When Mn2STe [#6] (ε_[100] = -0.75%, uniaxial) is calculated with PBEsol, the V/N is 21.7 Å^3/atom.

We ran PBEsol on zinc oxide and found that its computed energy gap is 0.57 eV. In experiments on it, the band gap is 3.35 eV (hexagonal).